Ba$_9$Fe$_3$N$_{10}$ in No. 176 was studied in r2SCAN, where its atomic volume equals 21.1 Å³ per atom. Li2ZnSnTe4 in I-4 was studied in r2SCAN+rVV10, where its magnetic moment equals 0.00 Bohr magnetons per atom. Within r2SCAN+rVV10, gadolinium(II) oxide (GdO) in No. 194 is found to have a density of 9.81 g/cm^3, a decomposition energy ΔE$_d$ (compound minus competing phases) of 14 meV atom⁻¹, an E$_{coh}$ per atom of 6.70 eV/atom and a DOS at E$_F$ of 0.02 per eV per atom. Within r2SCAN, a (5 1 $\bar{3}$)-oriented surface of AlOsRu$_6$Ti$_6$ in No. 12 is found to have a surface formation energy of 2.86 J/m2. Within r2SCAN, a (1 1 0)-oriented surface of Co$_2$FeTi in No. 123 is found to have a work function Φ of 4.51 eV. CaZnGa4O8 in F-43m was studied in r2SCAN, where its magnetic moment equals 0.00 Bohr magnetons per atom. Within r2SCAN, Cs$_2$F$_4$Sn in No. 63 is found to have an atomic volume of 26.0 Å³ per atom. C$_{16}$Ca$_4$Hg$_2$NaTl in No. 164 was studied in r2SCAN+rVV10, where its shear modulus μ equals 63 GPa and its modulus of elasticity in tension equals 153 GPa. Within r2SCAN, TiB2O5 in P21/c is found to have an enthalpy of formation of -2.75 eV/atom. ScSi$_2$Y$_2$ in No. 71 was studied in r2SCAN, where its density equals 4.12 g/cm^3, its decomposition energy ΔE$_d$ (compound minus competing phases) equals 47 meV atom⁻¹, its E$_{coh}$ per atom equals 5.10 eV/atom and its DOS at E$_F$ equals 0.44 per eV per atom. As measured, AlAsO4 (P3121) has a formation enthalpy of -1431.1 kJ/mol (298.15 K). Within r2SCAN+rVV10, aluminum orthoarsenate (AlAsO$_4$) in No. 65 is found to have an enthalpy of formation of -2.24 eV/atom. Be$_4$N$_4$Th in No. 131 was studied in HSE06, where its calculated E$_g$ (direct) equals 2.61 eV and its calculated SOC-corrected band gap equals 2.50 eV. Within r2SCAN+rVV10, without spin-orbit coupling, averaged at 300 K, over all directions, Be$_4$MgS$_3$Se$_2$ in No. 44 is found to have a direction-averaged hole mass of 0.52 m₀. Experiment gives BeSe (sphalerite, F-43m) a density of 4.315 g/cm³. Experiment gives BeSe (zincblende, F-43m) a smallest direct gap of 5.5 eV (direct gap at zone centre). Within HSE06, beryllium selenide (BeSe) in No. 194 is found to have a calculated E$_g$ (direct) of 3.26 eV, a density of 5.00 g/cm^3 and a decomposition energy ΔE$_d$ (compound minus competing phases) of 545 meV atom⁻¹. H$_6$Rb$_2$SiZn in No. 186 was studied in r2SCAN, where its ion-clamped dielectric constant (r²SCAN) equals 2.62. Within r2SCAN+rVV10, a (0 0 1)-oriented surface of La$_3$NSb$_2$ in No. 62 is found to have a surface formation energy of 0.91 J/m2. AlLiS$_6$Si$_6$Zn$_4$ in No. 36 was studied in HSE06, where its calculated E$_g$ (direct) equals 1.35 eV. A (1 1 1)-oriented surface of AlNi$_2$Ta in No. 225 (non-spin-polarized) was studied in r2SCAN, where its surface formation energy equals 2.31 J/m2. Li$_3$MgNbO$_5$ in No. 2 was studied in r2SCAN, where its bulk modulus equals 115 GPa. Ba2ZnGa2N4 in P21/c was studied in r2SCAN, where its shear modulus μ equals 46 GPa and its modulus of elasticity in tension equals 116 GPa. Within r2SCAN, the (210) surface of TiCoP in Pnma (no spin) is found to have a surface formation energy of 2.12 J/m2. A (0001)-oriented surface of Be$_4$Ga$_2$Ge$_2$Si$_3$Th$_5$ in No. 187 was studied in PET-MAD, on structures that it relaxed and DFT didn't (remark: on (0001), next to Ga), where its H$_2$ dissociation barrier starting from the gas-phase molecule, with energies and relaxed structures from a machine-learned interatomic potential equals 0.91 eV, its E$_{TS}$ for H$_2$ dissociation (relaxed and evaluated with an ML potential) equals 0.91 eV and its E$_{ads}$(dissociated H$_2$, adjacent fragments, MLIP//MLIP) equals -0.21 eV. The (-111) surface of In7GeCAs7S32 in P1 was studied in r2SCAN+rVV10, where its surface formation energy equals 0.46 J/m2. Within r2SCAN, the neutral N vacancy ($\mathrm{V_{N}}$) in Li$_{13}$N$_{28}$W$_{15}$ in No. 146 (N-rich regime) is found to have an E$_{form}$ of 0.43 eV. Within r2SCAN, a (0 0 1)-oriented surface of Bi$_{25}$Li$_2$Mg$_{24}$Na$_{26}$Rh in No. 75 is found to have an E$_{ad}$ (intact CH$_4$, r2SCAN) of -0.12 eV. Within r2SCAN, H in an interstitial position ($\mathrm{H_{i}}$) in Ca$_5$Ga$_{19}$Si in No. 79 (remark: in a cell of 25 atoms) is found to have a binding energy E$_b$ of one inserted H atom of -0.69 eV and a V(host + one H atom) − V(host) of 5.4 Å3. A (0 1 1)-oriented surface of AlReZn$_5$ in No. 71 (different surface termination) was studied in r2SCAN, where its surface formation energy equals 1.30 J/m2. Within PBEsol, a (1 $\bar{1}$ 0)-oriented surface of N$_2$O$_3$Zr$_3$ in No. 2 is found to have an IP of 5.45 eV. CuGe$_2$N$_3$ in No. 36 was studied in r2SCAN+rVV10, where its enthalpy of formation equals -0.08 eV/atom. AlReSi$_4$W$_4$ in No. 129 was studied in r2SCAN, where its shear modulus μ equals 171 GPa and its modulus of elasticity in tension equals 418 GPa. Ba$_2$HfPd$_4$Zr in No. 123 was studied in r2SCAN, where its bulk modulus equals 74 GPa. Within r2SCAN, Ag2GaAlO4 in P-3m1 is found to have an enthalpy of formation of -1.79 eV/atom.